First-principles data

| compound | symmetry | system | theory | remark | result |
|---|---|---|---|---|---|
| indium zinc oxide (amorphous, 2 In per 1 Zn) | - | O atom (bonded to 2 In and 2 Zn; 4.00 Å from the defect) at interstitial H (charge -1; as a hydroxyl; nearest metals In at 2.6 Å, In at 2.8 Å, In at 2.8 Å, In at 2.8 Å and In at 3.2 Å) | DFT (r2SCAN) | such values missed their lab check; a learned potential made the glass; it may ionize in a larger cell; metals trap two of the electrons, and in HSE06 such forms are almost never as stable as charge +1; includes a lasting rearrangement of the glass | quadrupole coupling C_Q of ¹⁷O 4.93 MHz; field-gradient asymmetry η 0.48 |
| clean Co(0001) | - | band of the Mo-Cl stretch of Cl bonded to Mo (one mode per cell) at the reacting site after the step MoO2Cl2 → MoOCl2* + O*, 0.8 nm² per periodic cell | DFT-PBEsol | such values missed their lab check in r2SCAN+rVV10; the product may have lower forms | harmonic wavenumber 396 cm-1 |
| monoclinic HfO2 | - | hafnium–oxygen divacancy, on O bonded to 3 Hf at 2.08 Å on average, magnetization 0 μB per cell at charge -2 and 1 μB per cell at charge -3, not the lowest-energy form at charge -2 | HISS | the host also self-traps holes; such values missed their lab check | emission width at 0 K (hole capture at charge -3) 0.53 eV |
| tetragonal Ti2N | P4_2/mnm | argon trapped by the nitrogen vacancy, Ar with 6 Ti in its coordination shell, energy to create the vacancy included, uptake from Ar gas, N removed to a pure N reservoir | RPBE on rescaled r²SCAN geometries | not checked against measurements | solution energy (without zero-point energy) 11.19 eV; solution energy (with zero-point energy from r2SCAN) 11.25 eV |
| hexagonal IrAl3 | P6_3/mmc | suspended (10-10)-oriented film, 1.94 nm in thickness,, 16 atomic layers, Al-terminated on both sides, T = 300 K, transport along [1-210] | DFT (r2SCAN) | not checked against measurements; partly reconstructed from the ideal cut | ballistic conductance per width 9.17 G₀/nm; ballistic conductance per cross-sectional area 0.366 ×10¹⁵ S/m²; ratio to the bulk's ballistic conductance per area 1.56; ratio to the bulk's conductivity (at the same constant relaxation time) 1.64 |
| Zn_In + H near the a-Al2O3/bixbyite-In2O3(001) interface | - | distance to interface 1: 3.9 Å, bixbyite In2O3 side | HISS | one site in one model; a metastable level in HSE06; involves a charge at which the stack's own anions bond to each other; the same calculation in HSE06 missed its lab check | transition level above valence band of bixbyite In2O3 (+2/+1) 1.35 eV |
| ZrO2:Zn,Mo (3.12 and 3.12 cat%, respectively) in the monoclinic P21/c phase | - | stress-free, Zr30ZnMoO64 SQS supercell, one configuration | DFT (LDA) | not checked against measurements | energy relative to the polar Pca21 phase -36.2 meV per formula unit |
| bulk MnCl2 crystal | R-3m | etch reaction MnCl2(s) + en(g) → MnCl2(en)(g) (en = ethylenediamine) | rev-vdW-DF2//r²SCAN+rVV10 | only r2SCAN+rVV10 has a lab check's verdict | overall reaction energy per atom removed 0.14 eV |
| a free-standing (011) film of 8 cation layers cut from polar orthorhombic (Pca21) Hf0.5Zr0.5O2 | - | polar axis c, Hf and Zr in alternate planes, with 1 × (F⁻ added on the positive face and H⁺ added on the negative face) per 37 Å² cell | one-shot HSE06 on r²SCAN+rVV10 orbitals and geometries | not checked against measurements; the bare film is only metastable | energy change from the bare film (per pair of charges put on the faces, taking up HF, negative if favorable) -3.187 eV |
| amorphous In-Ga-Zn-O (In:Ga:Zn = 2:1:3) | - | Zn atom (bonded to 4 O; 3.83 Å from the defect) at interstitial H (charge -1; as a hydroxyl; nearest metals Zn at 2.3 Å, Zn at 2.4 Å, Ga at 2.7 Å, Zn at 2.9 Å and Ga at 3.0 Å) | LAK on r²SCAN geometries | such values missed their lab check; a learned potential made the glass; it may ionize in a larger cell; metals trap two of the electrons, and in HSE06 such forms are almost never as stable as charge +1; the sign means little, as η is near 1 | quadrupole coupling C_Q of ⁶⁷Zn -23.5 MHz |
| Nb_4 cluster on β-Si3N4(10-10) with 4.5 NH2 and 4.5 NH groups per nm² | - | lowest total energy among the structures sampled, no cluster-surface reaction | r²SCAN+rVV10 | this method missed its lab check; may include a change of the surface itself; rests on an intact structure that is metastable against reacting with the surface | energy to detach one atom as an isolated adatom 2.78 eV |
| V_O near the interfaces of a Hf0.5Zr0.5O2/SiO2 bilayer on Si(001) | - | 0.1 Å into the amorphous SiO2 from interface 2, the first interface of SiO2 with Hf0.5Zr0.5O2, at a site bonded to 1 Hf + 1 Si + 1 Zr, Fermi level at the VBM of Si, against O2 molecules | HISS | one site in one model; not checked against measurements | formation energy (charge +1) 5.36 eV; formation energy (charge 0) 6.67 eV |
| bare Au(100) following sulfur adsorption, 3.0 × 10¹⁴ cm⁻² S added | - | 1.34 nm² slab cell | RPBE//r²SCAN+rVV10 | r2SCAN+rVV10 missed its lab check on level shifts | work function 5.04 eV; change in work function from the unmodified surface 0.19 eV |
| cubic Mo | Im-3m | Mo-site Rh at an edge dislocation with b ∥ ⟨100⟩, Burgers vector b = ⟨100⟩, ξ = ⟨011⟩, glide on (011), linear defect density of 1 per 8.9 Å | r²SCAN on PBEsol geometries | this method missed its lab check in other metals | binding energy to the dislocation (positive if they attract) 1.49 eV |
| hydroxylated α-cristobalite SiO2(101) (single silanols, 4.9 OH/nm²) | - | band of the symmetric Al-C stretch of CH3 bonded to Al (the lower in wavenumber of 2 such; one mode per cell) at the reacting site after the step O-SiMe3* + Al2Me6 → O-Al2Me5* + SiMe4 (earlier: SiMe3(NMe2) binds at O-H and loses NMe2 as HNMe2), 1.6 nm² per periodic cell | r²SCAN+rVV10 | such values missed their lab check in r2SCAN+rVV10; the product may have lower forms; less sure, as it couples to atoms that were held | harmonic wavenumber 548 cm-1; harmonic wavenumber with D in place of H 494 cm-1 |
| polar o-ZrO2 with 6.25% of the cations replaced by Sn | - | (111) film, 0% biaxial strain, one Zr30Sn2O64 SQS, lowest-barrier unconstrained switching path found, 32 f.u. | DFT-PBEsol | not checked against measurements | switching barrier 35.3 meV per formula unit |